We ran DFT-PBEsol on NiAl [Pm-3m] (tensile axis ∥ [100], all other σij = 0) (remark: not checked against measurements; in r2SCAN an instability sets in before the peak) and found that its engineering tensile strain at peak stress is 57.5 %.
We ran DFT-r2SCAN on InP [F-43m] (tensile axis ∥ [100], all other σij = 0) (remark: not checked against measurements) and found that its engineering tensile strain at peak stress is 35 %.
When MoSi2 [I4/mmm] (C11b structure, in tension along [101], other stresses relaxed) is calculated with DFT-r2SCAN (remark: not checked against measurements; in r2SCAN an instability sets in before the peak), the engineering tensile strain at peak stress is 15 %.
When SiC [F-43m] (tensile axis ∥ [110], all other σij = 0) is calculated with DFT-PBEsol (remark: not checked against measurements), the engineering tensile strain at peak stress is 30 %.
When GaP [F-43m] (in tension along [111], other stresses relaxed) is calculated with DFT-r2SCAN (remark: not checked against measurements), the engineering tensile strain at peak stress is 15 %.
We ran DFT-PBEsol on AlN [P63mc] (wurtzite phase, under uniaxial tensile stress in the [10-10] direction) (remark: not checked against measurements; the crystal gives way abruptly) and found that its engineering tensile strain at peak stress is 14.4 %.
When WSi2 [I4/mmm] (C11b structure, in tension along [101], other stresses relaxed) is calculated with DFT-r2SCAN (remark: not checked against measurements; in r2SCAN an instability sets in before the peak), the engineering tensile strain at peak stress is 15 %.
When Cu [Fm-3m] (tensile axis ∥ [221], all other σij = 0) is calculated with DFT-r2SCAN (remark: not checked against measurements), the engineering tensile strain at peak stress is 6.2 %.
When GaN [P63mc] (wurtzite phase, under uniaxial tensile stress in the [10-10] direction) is calculated with DFT-PBEsol (remark: not checked against measurements), the engineering tensile strain at peak stress is 18.8 %.
We ran DFT-r2SCAN on Si [Fd-3m] (in tension along [210], other stresses relaxed) (remark: not checked against measurements) and found that its engineering tensile strain at peak stress is 22.5 %.